According to r2SCAN, Ni4AgZn5 (P4/mmm, tetragonal) (+1.5% strain applied along the [110] axis) has a volume per atom of 12.5 Å3/atom. At the SevenNet-l3i5 (machine-learned potential) level, CoAgCuPd (P3m1, trigonal) ((0001)-plane biaxial strain: +1.6%) shows a volume per atom of 15.9 Å3/atom.